With r²SCAN with HSE06 band edges, we obtain for a Rh-on-Zr substitution in HfZrO4 (P21) (atomically ordered alloy) (remark: less sure for a partly filled d or f shell; an unsure finite-size correction; the host's gap may be too narrow) a (3−/5−) CTL above the VBM of 4.70 eV and a (3−/5−) CTL below the CBM of 1.01 eV.